Nb5Au (space group Cmmm) by HSE06 => volume per atom 18 Å³ per atom